Computed values

| Crystal | System | Theory | Remark | Core-level Ti 2p3/2 binding energy (from the Fermi level, calibrated to one measured line) [eV] |
|---|---|---|---|---|
| clean TiN(100) | surface Ti atom (bonded to H and 5 N; 0.1 Å above the adsorbate-free surface's top heavy atom) beside the adsorbed product of the step H2S → SH* + H* (H2S dissociates at a bond to H), θ = 0.86 nm⁻² | PBEsol ΔSCF on r2SCAN+rVV10 geometries | its lab check passed, but had no case like this; its calibration, in a metal, may not carry over; the product may have lower forms | 454.89 |